DFT results

- NaAlO2 [Pna21], (010) surface, 3.5 Å film: HSE06@PBE calculated E_g (direct) 4.191 eV